With HSE06 (our DFT code, free layers: 2, k points: 12, layers: 4), we obtain for atomic oxygen on a +9% strained Cu(111) surface an E_ad of O at 1/4 ML coverage of -1.60 eV, a differential O chemisorption energy (1/4 → 1/2 ML) of -0.51 eV and a work function at 1/4 ML relative to the clean surface of 1.04 eV.
Calculations on the O/W(110) adsorption system with BEEF-vdW (VASP, free layers: 2, k points: 12, layers: 4, spin orbit: False) yield an E_ad of O at 1/4 ML coverage of -4.07 eV and a perpendicular O–substrate stretch at θ = 1/4 ML of 493 cm⁻¹.